{"formula": "monoclinic HfO2", "sg": "P21/c", "case": "N on O's site next to Sn on Hf's site, in its lowest form at each charge", "xc": "HSE", "remark": "not checked against measurements", "change in formation energy at a hydrostatic volume change of -1.5% (charge +1, Fermi level at the valence band top) [meV]": 48, "change in formation energy at a hydrostatic volume change of +1.5% (charge +1, Fermi level at the valence band top) [meV]": -50, "change in formation energy at -2% biaxial strain in the (001) plane (charge +1, Fermi level at the valence band top) [meV]": -92, "change in formation energy at -1% strain under uniaxial stress along [100] (charge +1, Fermi level at the valence band top) [meV]": -9, "change in formation energy at +1% strain under uniaxial stress along [100] (charge +1, Fermi level at the valence band top) [meV]": 11}
{"formula": "bixbyite indium oxide", "sg": "Ia-3, no. 206", "case": "zirconium-zinc pair (ZrIn–ZnIn), charge +1, spin 1/2, on the In site with 6 O at a mean 2.19 Å and the In site with 6 O at a mean 2.19 Å, about C1 symmetry, nucleus: O with 1 Zn at 2.05 Å and 3 In at 2.19 to 2.24 Å, 2.86 Å from the atom with the most spin", "xc": "PBEsol on HSE06 geometries", "isotropic ¹⁷O hyperfine coupling a [MHz]": -2.86, "axial ¹⁷O hyperfine coupling b (A∥ = a + 2b) [MHz]": -11.1, "quadrupole coupling eQVzz/h of ¹⁷O [MHz]": -1.82, "net spin on the atom (in its Voronoi cell) [electrons]": 0.069}
{"formula": "zirconium carbide (ZrC)", "sg": "Fm-3m, no. 225", "case": "bismuth replacing carbon (BiC), chemical potentials bounded by the elemental phases or spontaneous vacancy formation, competing compounds not considered", "xc": "PBEsol on r²SCAN geometries", "remark": "not checked against measurements", "solution energy (Zr-rich, Bi from bulk Bi) [eV]": 5.55, "solution energy (C-rich, Bi from bulk Bi) [eV]": 6.51}
{"formula": "nitrided SiO2 on 4H-SiC(11-20)", "case": "N atom (bonded to 1 C at 1.56 Å and 2 Si at 1.77 to 1.80 Å; bonded to the added C; 1.1 Å into the 4H-SiC from the interface) at C on Si's site (charge 0; 2.3 Å into the 4H-SiC from the interface) in a stack", "xc": "PBEsol ΔSCF on HSE06 geometries", "remark": "atoms' shifts narrowly missed their lab check; one small model of the interface", "core-level N 1s binding energy (from the valence band maximum of 4H-SiC, calibrated to one measured line) [eV]": 397.21}
{"formula": "hydroxylated hexagonal La2O3(0001), with 10.0 OH per nm²", "case": "O atom (bonded to H and C, and to La of the surface; donating an H bond to O) of intact adsorbed acetylacetone (enol), coverage 0.83 per nm²", "xc": "PBEsol ΔSCF on r²SCAN+rVV10 geometries", "remark": "not checked against measurements; one of several forms of this termination; the surface is metastable, as it has a lower form; at best metastable, as a reacted form is lower; a bond of the surface opens; a little less sure, as it converged slowly", "core-level O 1s binding-energy shift (relative to O bonded to H and C in gaseous Hacac) [eV]": -3.07}
{"formula": "(0001) face of GaN with three quarters of its outermost gallium atoms bound to OH and the remainder to H2O", "case": "Si atom (in Cl5Si2; bonded to 2 Cl and Si, and to O of the surface) of the adsorbed product of the step O-H* + Si2Cl6 → O-Si(SiCl3)Cl2* + HCl (SiCl3 = trichlorosilyl), surface concentration Γ = 0.95 nm⁻²", "xc": "r²SCAN on r²SCAN+rVV10 geometries", "remark": "the slab has an unscreened polarization field; the surface is metastable, as it has a lower form; the product may have lower forms", "Bader charge of Si (ground state) [e]": 2.30, "Bader charge of Si (with the core hole, counting its charge) [e]": 1.68, "adsorbate's gain of Bader electrons with the core hole (which overstates the charge transfer)": 0.28}
{"formula": "carbon (C)", "sg": "Fd-3m, no. 227", "case": "carbon-boron pair (C_i–B_C), charge 0, spin 1/2, about Cs symmetry, nucleus: C with 4 C at 1.49 to 1.56 Å, 2.13 Å from the atom with the most spin, mean of 2 alike", "xc": "HSE", "isotropic ¹³C hyperfine coupling a [MHz]": 47.5, "axial ¹³C hyperfine coupling b (A∥ = a + 2b) [MHz]": 4.27, "net spin on the atom (in its Voronoi cell) [electrons]": 0.036, "net s spin on the atom (in its PAW sphere) [electrons]": 0.006, "net p spin on the atom (in its PAW sphere) [electrons]": 0.018}
{"formula": "Zn-doped zinc-blende BeO (8.33% of cations replaced)", "case": "unstressed, disorder represented by a single Be44Zn4O48 quasirandom cell", "xc": "LDA", "remark": "not checked against measurements", "energy relative to the wurtzite phase [meV per formula unit]": 7.6}
{"formula": "PZT 50/50 (Pb2ZrTiO6)", "sg": "R3m, no. 160", "case": "cerium replacing titanium (CeTi)", "xc": "HSE", "remark": "this charge state isn't settled", "distance from the Ce atom to its nearest neighbour, O (charge 0) [Å]": 2.13, "displacement of the Ce atom from the lattice site (charge 0) [Å]": 0.05, "distance from the Ce atom to its nearest neighbour, O (charge -1) [Å]": 2.24, "displacement of the Ce atom from the lattice site (charge -1) [Å]": 0.02, "distance from the Ce atom to its nearest neighbour, O (charge -2) [Å]": 2.23, "displacement of the Ce atom from the lattice site (charge -2) [Å]": 0.03}
{"formula": "adlayer of atomic N on Al/Cu-terminated θ-CuAl2(101)", "case": "A = 1.41 nm²", "xc": "rev-vdW-DF2", "remark": "the surface itself rearranges; at best metastable in rev-vdW-DF2; lies above a mixture of thinner and denser layers in rev-vdW-DF2", "work function (2.1 per nm²) [eV]": 4.49, "mean Bader charge per adsorbate (2.1 per nm²) [e]": -2.37}
{"formula": "rutile TiO2", "sg": "P42/mnm", "case": "Fe on Ti's site", "xc": "HSE", "remark": "this method missed its lab check on levels", "zero phonon line (hole capture at charge -2) [eV]": 2.60, "relaxation energy (hole capture at charge -2) [eV]": 0.82, "mean phonon energy (hole capture at charge -2) [meV]": 78, "lower bound on the Huang Rhys factor (hole capture at charge -2)": 10.5, "classical barrier to nonradiative capture (hole capture at charge -2) [eV]": 0.95, "emission peak if radiative (hole capture at charge -2) [eV]": 1.77}
{"formula": "Si-Si bond breaking in SiF2-Si by H2O with H3PO4 assistance, edge site, ten-atom Si cage with H termination, (100)-face cluster model, aqueous", "case": "with 3 extra explicit water molecules and 1 M etchant, via an associative route", "xc": "r²SCAN-D4/SMD//B3LYP-D4", "remark": "this method missed its lab check", "Gibbs energy barrier at 25 °C (largest rise from the reactants or any minimum reached first) [kJ/mol]": 78.8, "log10 of the Eyring rate per bond in s⁻¹ (25 °C, 1 mol/L of etchant)": -1.0}